Computed values

rev-vdW-DF2 run on SrMgPtGa₂(100) surface (space group Imm2), 8.7 Å thick film finished: workfunction = 3.77 eV
HSE06 run on thorium monoantimonide (ThSb), (110) film, t ≈ 11 Å, outermost Th atoms replaced with Gd finished: workfunction = 3.92 eV